{"compound": "three-coordinated fluorine in 2-nm-thick HfO2 on top of 1.43-nm-thick SiO2 with a dipole potential step of −0.2 V", "method": "r2SCAN (Freysoldt)", "binding energy [eV]": 0.000, "log10 of the threshold drift in mV": -0.633, "log10 of the gate leakage in A/cm²": -3.11, "log10 of the telegraph noise in µV": 1.94}